Simulation summary

| Compound | System | Method | Remark | Lowest segregation energy E_seg,min with respect to the most stable solute site in bulk Mo (negative if bound) [eV] |
|---|---|---|---|---|
| Zn at the Σ5 (310)[001] symmetric tilt grain boundary in bcc Mo | 1.27 solute atoms per nm² | RPBE | the same calculation in r2SCAN missed its lab check | -0.30 |